{"formula": "K₅SnSb₃", "sg": "P2₁/c, monoclinic", "xc": "r²SCAN+rVV10", "hole mass along the b-axis [m0]": 0.40, "mh at 9° to the (100) plane normal [m0]": 2.4, "hole effective mass at 9 degrees from the crystallographic c direction [m0]": 3.5}
{"formula": "C₅H₄BrNO", "sg": "Pna2₁, orthorhombic", "xc": "r²SCAN+rVV10", "mh* along c [m0]": 17, "m*h,a [m0]": 24}
{"formula": "GeHSe", "sg": "Immm, orthorhombic", "xc": "r²SCAN+rVV10", "m*h,a [m0]": 0.064, "hole mass along the b-axis [m0]": 0.12, "mh* along c [m0]": 13}
{"formula": "ZnMoO4", "sg": "C2/m", "xc": "r2SCAN", "hole mass along the b-axis [m0]": 4.4, "mh at 12° to the (100) plane normal [m0]": 5.7, "hole effective mass at 12 degrees from the crystallographic c direction [m0]": 16}
{"formula": "TeS₂", "sg": "R3̄m, rhombohedral", "xc": "r²SCAN+rVV10", "hole effective mass mh* in the (001) plane [m0]": 0.55, "mh* along c [m0]": 0.99}
{"formula": "C₁₄H₁₂ClIN₂O₃", "sg": "P1̄, triclinic", "xc": "r²SCAN+rVV10", "valence-band hole effective mass at an angle of 3° to a [m0]": 3.6, "effective hole mass along a direction 5 degrees from the crystallographic b axis [m0]": 15}
{"formula": "LuBiV2O8", "sg": "I-4m2", "xc": "r2SCAN", "hole effective mass mh* in the (001) plane [m0]": 1.7, "mh* along c [m0]": 1.0}
{"formula": "K2BaCaCl6", "sg": "P21/c", "xc": "r²SCAN+rVV10", "out-of-plane hole effective mass (⊥ ab) [m0]": 2.5, "hole mass along the b-axis [m0]": 14, "m*h,a [m0]": 15}
{"formula": "RbPu₂SbS₈", "sg": "Cm, monoclinic", "xc": "r²SCAN+rVV10", "valence-band hole effective mass at an angle of 4° to a [m0]": 0.77, "hole mass along the b-axis [m0]": 1.2, "hole effective mass mh* at 4° from the (001) normal [m0]": 16}
{"formula": "Rb2GeAs2", "sg": "Ibam", "xc": "r²SCAN+rVV10", "mh* along c [m0]": 0.54, "hole mass along the b-axis [m0]": 1.6, "m*h,a [m0]": 2.6}
{"formula": "NiFe₂I₆Br₂", "sg": "P3̄, trigonal", "xc": "r²SCAN+U+rVV10", "hole effective mass mh* in the (001) plane [m0]": 0.91}
{"formula": "KCrP₂S₇", "sg": "C2, monoclinic", "xc": "r2SCAN", "mh* at 8° from [101] [m0]": 2.1, "mh* at 24° from [101̄] [m0]": 6.1, "hole mass along the b-axis [m0]": 16}
{"formula": "Tl₃AgMg₂F₉", "sg": "C2/m, monoclinic", "xc": "r2SCAN", "mh* at 10° from [101] [m0]": 0.85, "hole effective mass at 24 degrees from the crystallographic c direction [m0]": 5.4, "hole mass along the b-axis [m0]": 7.5}
{"formula": "C₁₂H₁₄BiBr₅N₂", "sg": "P2₁/c, monoclinic", "xc": "r²SCAN+rVV10", "m*h,a [m0]": 0.42, "hole mass along the b-axis [m0]": 3.5, "out-of-plane hole effective mass (⊥ ab) [m0]": 9.3}
{"formula": "PbAlCl5", "sg": "C2/c", "xc": "r²SCAN+rVV10", "mh* along c [m0]": 0.25, "mh* (⊥ bc plane) [m0]": 2.5, "hole mass along the b-axis [m0]": 17}
{"formula": "NpSn₂F₈", "sg": "C2/m, monoclinic", "xc": "r²SCAN+rVV10", "mh* along c [m0]": 2.7, "hole mass along the b-axis [m0]": 3.4}
{"formula": "Sr₂BiNbO₆", "sg": "P4mm, tetragonal", "xc": "r2SCAN", "hole effective mass mh* in the (001) plane [m0]": 6.8, "mh* along c [m0]": 0.20}
{"formula": "LiGaV₄O₈", "sg": "I4̄, tetragonal", "xc": "r²SCAN+U", "hole effective mass mh* in the (001) plane [m0]": 4.2, "mh* along c [m0]": 9.9}
{"formula": "NaNiInCl₆", "sg": "P3̄1c, trigonal", "xc": "r²SCAN+U", "hole effective mass mh* in the (001) plane [m0]": 4.5}
{"formula": "KTaOBr₄", "sg": "C2, monoclinic", "xc": "r²SCAN+rVV10", "hole mass along the b-axis [m0]": 0.89, "hole effective mass mh* at 9° from the (001) normal [m0]": 3.5, "valence-band hole effective mass at an angle of 9° to a [m0]": 7.5}
{"formula": "KCuF3", "sg": "P4/mbm", "xc": "r2SCAN", "hole effective mass mh* in the (001) plane [m0]": 2.4, "mh* along c [m0]": 5.1}
{"formula": "ordered GeTe₀.₈S₀.₂", "sg": "Imm2, orthorhombic", "xc": "r²SCAN+rVV10", "m*h,a [m0]": 0.097, "mh* along c [m0]": 0.14, "hole mass along the b-axis [m0]": 0.56}
{"formula": "Rb₂K₂ZnAs₂", "sg": "R3̄m, rhombohedral", "xc": "r²SCAN+rVV10", "hole effective mass mh* in the (001) plane [m0]": 2.4, "mh* along c [m0]": 7.4}
{"formula": "K₂Y₂HfSe₆", "sg": "C2/m, monoclinic", "xc": "r²SCAN+rVV10", "hole mass along the b-axis [m0]": 0.42, "m*h,a [m0]": 0.49, "out-of-plane hole effective mass (⊥ ab) [m0]": 8.8}
{"formula": "Ag₃(AsO₄)₂", "sg": "P1, triclinic", "xc": "r2SCAN", "valence-band hole effective mass at an angle of 9° to a [m0]": 2.7, "hole effective mass at 8 degrees from the crystallographic c direction [m0]": 3.1, "effective mass of holes at 11° to the ac-plane normal [m0]": 7.4}
{"formula": "InSnBr₂Cl", "sg": "Imm2, orthorhombic", "xc": "r²SCAN+rVV10", "mh* along c [m0]": 0.13, "hole mass along the b-axis [m0]": 0.81, "m*h,a [m0]": 0.95}
{"formula": "MgMnF4", "sg": "P21/c", "xc": "r²SCAN+U", "hole effective mass at 2 degrees from the crystallographic c direction [m0]": 15}
{"formula": "Ba₂Mg(BO₃)₂", "sg": "R3̄m, rhombohedral", "xc": "r2SCAN", "hole effective mass mh* in the (001) plane [m0]": 1.1, "mh* along c [m0]": 7.0}
{"formula": "C₉H₉NNaO₇PS", "sg": "P1̄, triclinic", "xc": "r²SCAN+rVV10", "valence-band hole effective mass at an angle of 2° to a [m0]": 0.98, "mh* at 11° from [011] [m0]": 10}
{"formula": "AcPuPO2", "sg": "Cmcm", "xc": "r2SCAN", "m*h,a [m0]": 0.15, "mh* along c [m0]": 0.67, "hole mass along the b-axis [m0]": 6.4}
{"formula": "La₂MgPtO₆", "sg": "P2₁/c, monoclinic", "xc": "r2SCAN", "hole mass along the b-axis [m0]": 2.1, "mh at 3° to the (100) plane normal [m0]": 2.6, "hole effective mass at 3 degrees from the crystallographic c direction [m0]": 2.9}
{"formula": "Bi₂SnTe₄", "sg": "R3̄m, rhombohedral", "xc": "r²SCAN+rVV10", "hole effective mass mh* in the (001) plane [m0]": 0.23, "mh* along c [m0]": 0.22}